| crystal | space group | theory | result |
|---|---|---|---|
| Ba4CrCuF12 | C2/m | HSE06 | mean distance from Cu to its 4 nearest neighbours 2.288 Å; mean distance from Cr to its 4 nearest neighbours 1.906 Å |
| CuAg3Zn2Si2S8 | C2 | HSE06 | mean distance from Cu to its 4 nearest neighbours 2.371 Å; mean distance from Ag to its 4 nearest neighbours 2.561 Å |
| CuAg3Cd2Ge2Se4Te4 | P1 | HSE06 | mean distance from Cu to its 4 nearest neighbours 2.541 Å |
| copper bismuth fluoride (Cu2BiF8) | C2/m | rev-vdW-DF2 | mean distance from Cu to its 4 nearest neighbours 1.906 Å |
| Cu3AgCd2Si2Te8 | C2 | HSE06 | mean distance from Cu to its 4 nearest neighbours 2.603 Å; mean distance from Ag to its 4 nearest neighbours 2.753 Å |
| Sr2UCuAgS5 | Cm | PBEsol | mean distance from Cu to its 4 nearest neighbours 2.316 Å; mean distance from Ag to its 4 nearest neighbours 2.493 Å |
| copper silver titanium telluride (Cu2Ag2TiTe4) | C2 | HSE06 | mean distance from Cu to its 4 nearest neighbours 2.610 Å; mean distance from Ag to its 4 nearest neighbours 2.790 Å |
| copper tin sulfide (CuSnS3) | P21/m | rev-vdW-DF2 | mean distance from Cu to its 4 nearest neighbours 2.323 Å |
| lithium copper silver oxide (Li3CuAgO4) | Cm | PBEsol | mean distance from Cu to its 4 nearest neighbours 1.909 Å; mean distance from Ag to its 4 nearest neighbours 2.043 Å |